First-principles data

AgAl2Zn (P4mm, no. 99) by r²SCAN -> density of states at the Fermi level 0.35 per eV per atom
TiAl3 (I4/mmm) by r²SCAN -> density of states at the Fermi level 0.31 per eV per atom
Au2Ga9La3 (Immm, no. 71) by r²SCAN -> density of states at the Fermi level 0.37 per eV per atom
ordered W0.375Mo0.625 (Im-3m, no. 229) by r²SCAN -> density of states at the Fermi level 0.47 per eV per atom
PdPt2Rh (R-3m, no. 166) by r²SCAN -> density of states at the Fermi level 1.17 per eV per atom
Au2GeLaZn (I-4m2, no. 119) by r²SCAN -> density of states at the Fermi level 0.41 per eV per atom
Ge2Ni2Y (P4/nmm, no. 129) by r²SCAN -> density of states at the Fermi level 0.53 per eV per atom
CaNi4P2 (P42/mnm, no. 136) by r²SCAN -> density of states at the Fermi level 0.63 per eV per atom